According to r2SCAN-D4/SMD//B3LYP-D4, the reaction of TaO(OH)2-NHTaO(OH)2 (a model cluster for the oxidized tantalum nitride surface) with H2O2 in water that breaks the Ta–N bond without O–O cleavage (3 additional explicit water molecules, 1 M etchant, pathway in which the metal first binds the incoming group) (remark: this method missed its lab check; rough, as its top isn't a saddle; the metal has fewer neighbors than in many solids, so may react far more easily than its film; the metal may hold too few waters; ωB97M-V's barriers on metals are below measured ones; forms with a further bridge, which can be much lower, were left out) has an effective activation Gibbs energy at 25 °C (maximum rise above the lowest preceding minimum, reactants included) of 26.0 kJ/mol and a log10(k_Eyring/s⁻¹) per bond at 25 °C with 1 mol/L etchant of 8.2. At the ωB97M-V/C-PCM//B3LYP-D4 level, the aqueous-phase hydrolysis of the Si-O linkage by water in the Si(OH)2F-OSiH3 cluster representing SiO2 (associative mechanism in pure water, 3 extra explicit H2O, alternative to the lowest-energy path found) (remark: this method missed its lab check) shows an effective activation Gibbs energy at 25 °C (maximum rise above the lowest preceding minimum, reactants included) of 74.6 kJ/mol. At the ωB97M-V/SMD//B3LYP-D4 level, H3O⁺-assisted Si–O bond scission by HF in the aluminum silicate cluster Si(OH)3-OAl(OH)2(H2O) in water (3 additional explicit water molecules, 1 M preassociated etchant, alternative associative pathway, not the lowest path found) (remark: this method missed its lab check; the metal has fewer neighbors than in many solids, so may react far more easily than its film; the metal may hold too few waters; forms with a further bridge, which can be much lower, were left out) shows an effective activation Gibbs energy at 25 °C (maximum rise above the lowest preceding minimum, reactants included) of 62.1 kJ/mol. At the LC-ωPBE-D3(BJ)/SMD//B3LYP-D4 level, the aqueous cleavage of the Ga-Sb bond of GaCl2(H2O)-SbH2 (a cluster model of GaSb) by acid hydrolysis with H3O⁺ (3 further explicit waters, etchant at 1 mol/L, hydrolysis) (remark: this method missed its lab check; the metal has fewer neighbors than in many solids, so may react far more easily than its film; the metal may hold too few waters; ωB97M-V's barriers on metals are below measured ones) shows an effective activation Gibbs energy at 25 °C (maximum rise above the lowest preceding minimum, reactants included) of 73.8 kJ/mol and a log10(k_Eyring/s⁻¹) per bond at 25 °C with 1 mol/L etchant of -0.1. According to ωB97M-V/SMD//B3LYP-D4, neutral Si–N hydrolysis of Si(NH2)2(OH)-NHSiH3 (Si3N4 cluster model) in water (3 additional explicit water molecules, pure water, associative mechanism) (remark: this method missed its lab check; ωB97M-V's Si-N barriers are far below those from measured etch rates) has an effective activation Gibbs energy at 25 °C (maximum rise above the lowest preceding minimum, reactants included) of 58.7 kJ/mol and a log10 of the pseudo-first-order Eyring rate constant per bond in s⁻¹ at 25 °C in pure water of 2.5. According to PBE0-D3(BJ)/SMD//B3LYP-D4, the aqueous cleavage of the Si-O bond of Si(CH2NH2)(OH)2-OSiH3 (a cluster model of a low-k film or a silane's monolayer) by F⁻ (1 M etchant, 3 more waters treated explicitly, associative channel, distinct from the lowest-lying path found) (remark: this method missed its lab check) has an effective activation Gibbs energy at 25 °C (maximum rise above the lowest preceding minimum, reactants included) of 52.5 kJ/mol. According to r2SCAN-D4/SMD//B3LYP-D4, the aqueous cleavage of the Si-N bond of Si(NH2)2F-NHSiH3 (a cluster model of silicon nitride) by F⁻ (6 further explicit waters, etchant at 1 mol/L, an alternative to the lowest path found, associative path) (remark: this method missed its lab check; ωB97M-V's Si-N barriers are far below those from measured etch rates) has an effective activation Gibbs energy at 25 °C (maximum rise above the lowest preceding minimum, reactants included) of 56.7 kJ/mol. At the ωB97M-V/C-PCM//B3LYP-D4 level, the aqueous cleavage of the Si-N bond of Si(NH2)2(OH)-NHSiH3 (a cluster model of silicon nitride) by acetic acid (3 extra explicit H2O, [etchant] = 1 M, associative pathway) (remark: this method missed its lab check; probably overstates the barrier, as another protonated group would leave first; ωB97M-V's Si-N barriers are far below those from measured etch rates) shows an effective activation Gibbs energy at 25 °C (maximum rise above the lowest preceding minimum, reactants included) of 61.8 kJ/mol and a log10(k_Eyring/s⁻¹) per bond at 25 °C with 1 mol/L etchant of 2.0. At the ωB97M-V/C-PCM//B3LYP-D4 level, the aqueous cleavage of the Si-Si bond of SiH(OSiH3)2-SiH3 (a cluster model of silicon's native oxide) by water (3 further explicit waters, in pure water, an alternative to the lowest path found, associative path) (remark: this method missed its lab check) shows an effective activation Gibbs energy at 25 °C (maximum rise above the lowest preceding minimum, reactants included) of 112.7 kJ/mol. According to r2SCAN-D4/SMD//B3LYP-D4, HF/AcOH-induced Si–O scission in Si(OSiH3)2(OH)-OSiH3 (a cluster mimicking SiO2) in aqueous medium (with 3 extra water molecules treated explicitly, 1 mol L⁻¹ preassembled etchant, via an associative pathway) (remark: this method missed its lab check) has an effective activation Gibbs energy at 25 °C (maximum rise above the lowest preceding minimum, reactants included) of 42.5 kJ/mol and a log₁₀(k_TST/s⁻¹) per bond (25 °C, [preassociated etchant] = 1 M) of 5.4. According to LC-ωPBE-D3(BJ)/SMD//B3LYP-D4, SiH(OH)-Si bond cleavage on model Si(100) (edge of a Si10 cage, H caps, etchant: F⁻, solvent: water) (3 extra explicit H2O, [etchant] = 1 M, associative pathway) (remark: this method missed its lab check) has an effective activation Gibbs energy at 25 °C (maximum rise above the lowest preceding minimum, reactants included) of 68.9 kJ/mol and a log10(k_Eyring/s⁻¹) per bond at 25 °C with 1 mol/L etchant of 0.7. According to PBE0-D3(BJ)/SMD//B3LYP-D4, the aqueous cleavage of the Si-Sn bond of SiH3-SnH3 (a cluster model of SiGeSn) by OH⁻ (3 further explicit waters, etchant at 1 mol/L, an alternative to the lowest path found, direct path with no adduct) (remark: this method missed its lab check; a structure keeps a stray imaginary mode) has an effective activation Gibbs energy at 25 °C (maximum rise above the lowest preceding minimum, reactants included) of 57.9 kJ/mol. According to PBE0-D3(BJ)/SMD//B3LYP-D4, the aqueous cleavage of the Hf-O bond of Hf(OH)3-OAl(OH)2(H2O) (a cluster model of doped or mixed HfO2) by H2O2 (keeping its O-O bond) (3 additional explicit water molecules, 1 M etchant, pathway in which the metal first binds the incoming group) (remark: this method missed its lab check; the metal has fewer neighbors than in many solids, so may react far more easily than its film; the metal may hold too few waters; ωB97M-V's barriers on metals are below measured ones; forms with a further bridge, which can be much lower, were left out) has an effective activation Gibbs energy at 25 °C (maximum rise above the lowest preceding minimum, reactants included) of 42.2 kJ/mol and a log10(k_Eyring/s⁻¹) per bond at 25 °C with 1 mol/L etchant of 5.4. At the DLPNO-CCSD(T)/CBS//B3LYP-D4 plus ωB97M-V/SMD solvation level, the aqueous cleavage of the Ge-H bond of GeH(GeH3)2-H (a cluster model of germanium) by HF (no further explicit waters, etchant at 1 mol/L, direct path with no adduct) (remark: this method missed its lab check; ωB97M-V's barriers for Ge and SiGe are far above those from measured etch rates) shows an effective activation Gibbs energy at 25 °C (maximum rise above the lowest preceding minimum, reactants included) of 188.3 kJ/mol and a log10(k_Eyring/s⁻¹) per bond at 25 °C with 1 mol/L etchant of -20.2. According to r2SCAN-D4/SMD//B3LYP-D4, the aqueous cleavage of the Ge-H bond of Ge(GeH3)2(SiH3)-H (a cluster model of SiGe) by OH⁻ (3 further explicit waters, etchant at 1 mol/L, an alternative to the lowest path found, direct path with no adduct) (remark: this method missed its lab check; ωB97M-V's barriers for Ge and SiGe are far above those from measured etch rates) has an effective activation Gibbs energy at 25 °C (maximum rise above the lowest preceding minimum, reactants included) of 121.5 kJ/mol. At the ωB97M-V/C-PCM//B3LYP-D4 level, In–N bond cleavage in In(OH)F(H2O)-NHIn(OH)2(H2O) (a cluster model of InN) by OH⁻ in aqueous solution (3 extra explicit H2O, [etchant] = 1 M, hydrolysis pathway) (remark: this method missed its lab check; the metal has fewer neighbors than in many solids, so may react far more easily than its film; the metal may hold too few waters; ωB97M-V's barriers on metals are below measured ones; forms with a further bridge, which can be much lower, were left out) shows an effective activation Gibbs energy at 25 °C (maximum rise above the lowest preceding minimum, reactants included) of 48.7 kJ/mol and a log10(k_Eyring/s⁻¹) per bond at 25 °C with 1 mol/L etchant of 4.3. At the r2SCAN-D4/SMD//B3LYP-D4 level, the aqueous cleavage of the Si-N bond of Si(NH2)3-NHSiH3 (a cluster model of silicon nitride) by HF with HCl (3 further explicit waters, etchant at 1 mol/L, its parts already together, associative path) (remark: this method missed its lab check; probably overstates the barrier, as another protonated group would leave first; ωB97M-V's Si-N barriers are far below those from measured etch rates) shows an effective activation Gibbs energy at 25 °C (maximum rise above the lowest preceding minimum, reactants included) of 55.2 kJ/mol and a log₁₀(k_TST/s⁻¹) per bond (25 °C, [preassociated etchant] = 1 M) of 3.1. According to LC-ωPBE-D3(BJ)/SMD//B3LYP-D4, the aqueous cleavage of the Si-Si bond of SiH2(OH)-SiH2CH3 (a cluster model of carbon-doped silicon) by HF (3 extra explicit H2O, [etchant] = 1 M, associative pathway) (remark: this method missed its lab check) has an effective activation Gibbs energy at 25 °C (maximum rise above the lowest preceding minimum, reactants included) of 116.4 kJ/mol and a log10(k_Eyring/s⁻¹) per bond at 25 °C with 1 mol/L etchant of -7.6. According to ωB97M-V/C-PCM//B3LYP-D4, the aqueous cleavage of the Si-O bond of Si(OH)2(O⁻)-OSiH3 (a cluster model of SiO2 in an alkali) by acid hydrolysis with H3O⁺ (3 further explicit waters, etchant at 1 mol/L, an alternative to the lowest path found, associative path) (remark: this method missed its lab check) has an effective activation Gibbs energy at 25 °C (maximum rise above the lowest preceding minimum, reactants included) of 86.7 kJ/mol. According to r2SCAN-D4/SMD//B3LYP-D4, the aqueous cleavage of the Si-Ge bond of SiH(GeH3)(OH)-GeH3 (a cluster model of SiGe) by water (3 further explicit waters, in pure water, direct path with no adduct) (remark: this method missed its lab check; ωB97M-V's barriers for Ge and SiGe are far above those from measured etch rates) has an effective activation Gibbs energy at 25 °C (maximum rise above the lowest preceding minimum, reactants included) of 77.9 kJ/mol and a log10 of the pseudo-first-order Eyring rate constant per bond in s⁻¹ at 25 °C in pure water of -0.8. According to DLPNO-CCSD(T)/CBS//B3LYP-D4 plus ωB97M-V/SMD solvation, Si–O bond cleavage in SiF3-OSiH3 (SiO2 cluster model) by HF with HCl in aqueous solution (3 additional explicit water molecules, 1 M preassociated etchant, alternative associative pathway, not the lowest path found) (remark: this method missed its lab check) has an effective activation Gibbs energy at 25 °C (maximum rise above the lowest preceding minimum, reactants included) of 46.7 kJ/mol. According to ωB97M-V/C-PCM//B3LYP-D4, Si–N bond cleavage in Si(CH3)2(NH2)-NHSiH3 (a cluster model of SiCN) by HF2⁻ in aqueous solution (3 extra explicit H2O, [etchant] = 1 M, associative pathway) (remark: this method missed its lab check; probably overstates the barrier, as another protonated group would leave first; ωB97M-V's Si-N barriers are far below those from measured etch rates) has an effective activation Gibbs energy at 25 °C (maximum rise above the lowest preceding minimum, reactants included) of 76.6 kJ/mol and a log10(k_Eyring/s⁻¹) per bond at 25 °C with 1 mol/L etchant of -0.6. According to PBE0-D3(BJ)/SMD//B3LYP-D4, the aqueous cleavage of the Hf-O bond of Hf(OH)3-OHf(OH)3 (a cluster model of HfO2) by NH3 (3 further explicit waters, etchant at 1 mol/L, a path on which the metal first binds the new group) (remark: this method missed its lab check; the metal has fewer neighbors than in many solids, so may react far more easily than its film; the metal may hold too few waters; ωB97M-V's barriers on metals are below measured ones; forms with a further bridge, which can be much lower, were left out) has an effective activation Gibbs energy at 25 °C (maximum rise above the lowest preceding minimum, reactants included) of 60.1 kJ/mol and a log10(k_Eyring/s⁻¹) per bond at 25 °C with 1 mol/L etchant of 2.3. At the PBE0-D3(BJ)/SMD//B3LYP-D4 level, the aqueous cleavage of the B-O bond of [B(OH)F2-OSiH3]⁻ (a cluster model of borosilicate glass) by H3PO4 (3 extra explicit H2O, [etchant] = 1 M, dissociative mechanism) (remark: this method missed its lab check; rough, as its top isn't a saddle) shows an effective activation Gibbs energy at 25 °C (maximum rise above the lowest preceding minimum, reactants included) of 53.4 kJ/mol and a log10(k_Eyring/s⁻¹) per bond at 25 °C with 1 mol/L etchant of 3.4. According to PBE0-D3(BJ)/SMD//B3LYP-D4, the rupture of the Si–N linkage upon OH⁻ attack on Si(NH2)F2–NHSiH3 (a molecular model of silicon nitride) in aqueous media (3 extra explicit H2O, [etchant] = 1 M, associative pathway) (remark: this method missed its lab check; ωB97M-V's Si-N barriers are far below those from measured etch rates) has an effective activation Gibbs energy at 25 °C (maximum rise above the lowest preceding minimum, reactants included) of 48.6 kJ/mol and a log10(k_Eyring/s⁻¹) per bond at 25 °C with 1 mol/L etchant of 4.3. At the DLPNO-CCSD(T)/CBS//B3LYP-D4 plus ωB97M-V/SMD solvation level, the aqueous cleavage of the Si-N bond of Si(NH2)3-NH2 (a cluster model of silicon nitride) by HF with HCl (3 further explicit waters, etchant at 1 mol/L, its parts already together, associative path) (remark: this method missed its lab check; ωB97M-V's Si-N barriers are far below those from measured etch rates) shows an effective activation Gibbs energy at 25 °C (maximum rise above the lowest preceding minimum, reactants included) of 43.2 kJ/mol and a log₁₀(k_TST/s⁻¹) per bond (25 °C, [preassociated etchant] = 1 M) of 5.2. At the DLPNO-CCSD(T)/CBS//B3LYP-D4 plus ωB97M-V/SMD solvation level, the aqueous cleavage of the Si-O bond of Si(OH)3-OSiH3 (a cluster model of SiO2) by H2O2 (keeping its O-O bond) (3 further explicit waters, etchant at 1 mol/L, an alternative to the lowest path found, associative path) (remark: this method missed its lab check) shows an effective activation Gibbs energy at 25 °C (maximum rise above the lowest preceding minimum, reactants included) of 104.4 kJ/mol. At the PBE0-D3(BJ)/SMD//B3LYP-D4 level, the aqueous cleavage of the Si-O bond of SiF3-OAs(OH)2 (a cluster model of arsenic-doped oxide) by HF with H3O⁺ (3 additional explicit water molecules, 1 M preassociated etchant, alternative associative pathway, not the lowest path found) (remark: this method missed its lab check) shows an effective activation Gibbs energy at 25 °C (maximum rise above the lowest preceding minimum, reactants included) of 35.9 kJ/mol. At the r2SCAN-D4/SMD//B3LYP-D4 level, aqueous-phase H2F3⁻ attack cleaving the B–O linkage of a B(OH)2-OSi(OH)3 cluster representing borosilicate glass (3 extra explicit H2O, [etchant] = 1 M, associative pathway) (remark: this method missed its lab check) shows an effective activation Gibbs energy at 25 °C (maximum rise above the lowest preceding minimum, reactants included) of 29.7 kJ/mol and a log10(k_Eyring/s⁻¹) per bond at 25 °C with 1 mol/L etchant of 7.6. At the r2SCAN-D4/SMD//B3LYP-D4 level, Ge–Si oxidation by H2O2(aq) in SiGe modeled as the Ge(SiH3)2(OH)-SiH3 cluster (1 M etchant, +3 explicit H2O, multi-step oxidation) (remark: this method missed its lab check; ωB97M-V's barriers for Ge and SiGe are far above those from measured etch rates) shows an effective activation Gibbs energy at 25 °C (maximum rise above the lowest preceding minimum, reactants included) of 67.0 kJ/mol and a log10(k_Eyring/s⁻¹) per bond at 25 °C with 1 mol/L etchant of 1.0. According to r2SCAN-D4/SMD//B3LYP-D4, MoO3 etching by aqueous HF2⁻ plus NH4⁺ (cluster MoO2(OH)-OMoO2OH, Mo-O bond broken) (microsolvated by 3 additional H2O, c(preassociated etchant) = 1 mol/L, entering ligand first adds to the metal center) (remark: this method missed its lab check; the metal has fewer neighbors than in many solids, so may react far more easily than its film; the metal may hold too few waters; ωB97M-V's barriers on metals are below measured ones; forms with a further bridge, which can be much lower, were left out) has an effective activation Gibbs energy at 25 °C (maximum rise above the lowest preceding minimum, reactants included) of 19.8 kJ/mol and a log₁₀(k_TST/s⁻¹) per bond (25 °C, [preassociated etchant] = 1 M) of 9.3. At the LC-ωPBE-D3(BJ)/SMD//B3LYP-D4 level, the aqueous oxidation of the Ge-Si bond of Ge(SiH3)(OH)2-SiH3 (a cluster model of SiGe) by peracetic acid with HF (3 extra waters included explicitly, relative to the preassociated etchant at 1 M, multistep oxidation path) (remark: this method missed its lab check; ωB97M-V's barriers for Ge and SiGe are far above those from measured etch rates) shows an effective activation Gibbs energy at 25 °C (maximum rise above the lowest preceding minimum, reactants included) of 87.2 kJ/mol and a log₁₀(k_TST/s⁻¹) per bond (25 °C, [preassociated etchant] = 1 M) of -2.5.